DFT results

- tetragonal Sr₂MgAg [P4mm, No. 99]: DFT-PBEsol enthalpy of formation -0.11 eV atom⁻¹
- trigonal ZrNi₂P₂ [P3̄m1, No. 164]: r²SCAN+rVV10 enthalpy of formation -1.01 eV atom⁻¹
- monoclinic Ag₄InSn₃Sb₄ [Pm, No. 6]: hybrid DFT (HSE06) enthalpy of formation 0.10 eV atom⁻¹
- hexagonal Sr₂Zn₃Al [P6̄m2, No. 187]: hybrid DFT (HSE06) enthalpy of formation -0.21 eV atom⁻¹
- trigonal BaLaCu₂Bi₂ [P3̄m1, No. 164]: revTPSS (remark: doubtful: it includes the strain energy of another functional's geometry) enthalpy of formation -0.55 eV atom⁻¹
- rhombohedral CsZnCdBO₃Cl₂ [R3, No. 146]: DFT (r2SCAN) enthalpy of formation -1.97 eV atom⁻¹
- Sc4Nb3Se [Cmmm]: OFR2 enthalpy of formation 0.19 eV atom⁻¹
- WTiMo2Te8 [Pmm2]: hybrid DFT (HSE06) (remark: doubtful: it includes the strain energy of another functional's geometry) enthalpy of formation -0.34 eV atom⁻¹